[r²SCAN+rVV10] wurtzite ZnO alloyed with Na and Y at 8.33% and 8.33% of the cation sites, respectively, stress-free, one quasi-random Zn40Na4Y4O48 cell, single domain (remark: not checked against measurements): stress-form piezoelectric constant (e33) = 1.60 C/m², stress-form piezoelectric constant (e31) = -0.75 C/m², stress-form piezoelectric constant (e15) = -0.56 C/m², e31,f = -1.79 C/m²
[DFT (r2SCAN)] polar Pca2₁ phase of Hf0.5Zr0.5O2 with 3.12 cat.% Mg and compensating vacancies on 1.56% of O sites, (111) film at -2% biaxial strain, one quasi-random Zr16Hf15MgO63 cell, single domain, axis 1 the long one and 3 along the polarization as counted from fluorite (remark: not checked against measurements): stress-form piezoelectric constant (e33) = -1.58 C/m², stress-form piezoelectric constant (e31) = -1.26 C/m², stress-form piezoelectric constant (e32) = -1.65 C/m², stress-form piezoelectric constant (e15) = -0.20 C/m², stress-form piezoelectric constant (e24) = 0.72 C/m²
[r²SCAN+rVV10] wurtzite GaN alloyed with Zn and Ge at 8.33% and 8.33% of the cation sites, respectively, stress-free, one quasi-random Ga40Zn4Ge4N48 cell, single domain (remark: not checked against measurements): stress-form piezoelectric constant (e33) = 0.76 C/m², stress-form piezoelectric constant (e31) = -0.44 C/m², stress-form piezoelectric constant (e15) = -0.30 C/m², e31,f = -0.63 C/m²
[DFT-LDA] wurtzite Al0.67Sc0.33N alloyed with Ca and Si at 2.08% and 2.08% of the cation sites, respectively, stress-free, one quasi-random Al30Sc16SiCaN48 cell, single domain (remark: not checked against measurements): stress-form piezoelectric constant (e33) = 2.80 C/m², stress-form piezoelectric constant (e31) = -0.76 C/m², stress-form piezoelectric constant (e15) = -0.28 C/m², e31,f = -2.84 C/m²
[DFT-LDA] wurtzite GaN with Sc on 25% of the cation sites, (0001) film at -2% biaxial strain, one quasi-random Ga36Sc12N48 cell, single domain (remark: not checked against measurements): stress-form piezoelectric constant (e33) = 1.01 C/m², stress-form piezoelectric constant (e31) = -0.65 C/m², stress-form piezoelectric constant (e15) = -0.41 C/m², e31,f = -1.08 C/m²
[DFT (r2SCAN)] vacancy-compensated 12.5 cation% La-doped ZrO2 in the polar Pca21 structure (3.12% of O sites vacant, dopants grouped on neighbouring cation sites), stress-free, Zr28La4O62 cell, single domain, axis 1 the long one and 3 along the polarization as counted from fluorite (remark: not checked against measurements; the polar phase is strongly distorted): stress-form piezoelectric constant (e33) = 1.32 C/m², stress-form piezoelectric constant (e31) = 0.84 C/m², stress-form piezoelectric constant (e32) = -1.58 C/m², stress-form piezoelectric constant (e15) = 0.99 C/m², stress-form piezoelectric constant (e24) = 1.14 C/m²
[DFT-LDA] polar orthorhombic (Pca21) Hf0.5Zr0.5O2 with Te on 12.5% of the cation sites, stress-free, one quasi-random Hf14Zr14Te4O64 cell, single domain, axis 1 the long one and 3 along the polarization as counted from fluorite (remark: not checked against measurements; functionals disagree widely): stress-form piezoelectric constant (e33) = -1.03 C/m²
[DFT-LDA] polar orthorhombic (Pca21) ZrO2 with Y on 12.5% of the cation sites and Ta on 12.5% of the cation sites, stress-free, one quasi-random Zr24Y4Ta4O64 cell, single domain, axis 1 the long one and 3 along the polarization as counted from fluorite (remark: not checked against measurements): stress-form piezoelectric constant (e33) = -1.90 C/m², stress-form piezoelectric constant (e31) = -1.35 C/m², stress-form piezoelectric constant (e32) = -1.64 C/m², stress-form piezoelectric constant (e15) = -0.18 C/m², stress-form piezoelectric constant (e24) = 0.81 C/m²